1. Y₂Co₄Si₃P (P4mm, No. 99), magnetic moments reversed on every other (101) plane: PBEsol density of states N(E) averaged over approximately EF ± 0.2 eV 0.671 states/eV per atom, largest local spin magnetic moment μ_spin 0.000 Bohr magnetons, energy difference ΔE relative to the calculation started from ferromagnetic (FM) order 1.68 meV per Co atom
2. Au₃Pd₇ (C2/m, No. 12): PBEsol density of states N(E) averaged over approximately EF ± 0.2 eV 1.286 states/eV per atom, modulus of rigidity (Hill average) 50.02 GPa, polycrystalline Young's modulus (Hill) 138.3 GPa, Hill-averaged Poisson ratio 0.382, vL (polycrystal) 4.244 km/s, transverse acoustic velocity vT in polycrystalline form 1.855 km/s
3. CoPtIr2Si4 (Pm): r2SCAN+rVV10 density of states N(E) averaged over approximately EF ± 0.2 eV 0.215 states/eV per atom
4. Zr₂MoTe₆ (C2/m, No. 12): r2SCAN+rVV10 density of states N(E) averaged over approximately EF ± 0.2 eV 0.717 states/eV per atom
5. Au₅Zn₄Sn (P4/mmm, No. 123): PBEsol (remark: doubtful) density of states N(E) averaged over approximately EF ± 0.2 eV 0.276 states/eV per atom
6. UTi2 (Fd-3m): HSE06 density of states N(E) averaged over approximately EF ± 0.2 eV 1.191 states/eV per atom
7. MgGa (C2/m, No. 12): HSE06 density of states N(E) averaged over approximately EF ± 0.2 eV 0.326 states/eV per atom, average Fermi velocity 11.58 10⁵ m/s
8. CaLaIr₄As₄ (P4/mmm, No. 123), ε_biax = +4.5% in the (001) plane: LDA (remark: doubtful) density of states N(E) averaged over approximately EF ± 0.2 eV 0.813 states/eV per atom
9. TaIr₂ (Fd3̄m, No. 227): mBEEF density of states N(E) averaged over approximately EF ± 0.2 eV 1.119 states/eV per atom
10. BaMgIn3 (I-4m2), +1.5% uniaxial strain along [100]: HSE06 density of states N(E) averaged over approximately EF ± 0.2 eV 0.273 states/eV per atom
11. anti-ThCr2Si2-type Gd₂BiO₂, shear strain of +4.5% between the [001] and [100] directions: EV93 density of states N(E) averaged over approximately EF ± 0.2 eV 0.132 states/eV per atom, DOS spin polarization near EF -8.14 %, largest local spin magnetic moment μ_spin 6.747 Bohr magnetons
12. AuGeSb (F-43m), +3% uniaxial strain along [110]: r2SCAN-L density of states N(E) averaged over approximately EF ± 0.2 eV 0.287 states/eV per atom, average Fermi velocity 7.164 10⁵ m/s, ΔE vs. the undeformed cell 1.894 meV atom⁻¹, stress along the uniaxial loading direction (positive for tension) 0.889 GPa